r²SCAN+rVV10 gives the reaction P-O + HCl → P-Cl + H-O of one molecule with one P-O bond in borophosphosilicate glass with a 3:2:14 molar ratio of boron to phosphorus to silicon (model composition Si28B6P4O75) (bond length 1.56 Å, one bond selected for a low transition-state energy, attacked P (CN: 4 O), leaving O (CN: 1 P, 1 Si) at 134° to the P–O bond, molecule beside the bond, not yet reacted) (remark: the glass is a bond-switching model) a P–O distance (attacked atom to leaving atom) of 1.55 Å, a P(attacked)–Cl(molecule) distance of 3.45 Å, a Cl(molecule)–H(transferred) distance of 1.34 Å and a r(leaving O···transferred H) of 3.30 Å.